Simulation summary

[PBEsol] alpha-TiAu, -0.8% [001] uniaxial strain: electronic DOS in a window of about ±0.2 eV centered on the Fermi energy = 0.515 states/eV per atom, mean Fermi speed = 3.988 10⁵ m/s, elastic strain energy = 0.392 meV/atom, uniaxial stress (tension positive) = -1.028 GPa
[HSE06] Cs2PdCdBr6 (space group I4/mmm): mean atomic volume = 35.6 Å³ per atom
[r2SCAN] Ba2ZnAg3Sn4 (space group P-4m2): electronic DOS in a window of about ±0.2 eV centered on the Fermi energy = 0.432 states/eV per atom
[TM] hexagonal NiAuCu3In (space group P-6m2, no. 187): electronic DOS in a window of about ±0.2 eV centered on the Fermi energy = 0.380 states/eV per atom
[MACE-MPA-0 (machine-learned potential)] Pd6NiAg (space group P4/mmm) (remark: without LO-TO splitting): highest optical phonon frequency at Γ = 198 cm⁻¹
[HSE06+BSE] orthorhombic CaTeF6 (space group Immm, no. 71), using the SrTeF6 cell parameters: ground-state direct-exciton binding energy = 2.145 eV, first bright exciton energy EX = 3.519 eV, BSE refractive index at 589 nm = 1.689
[HSE06] monoclinic Sr2CuN2O8 (space group C2/m, no. 12): calculated VBM–CBM gap = 2.73 eV
[LDA+SOC] tetragonal AgInSb (space group I4mm, no. 107): calculated VBM–CBM gap = 0.00 eV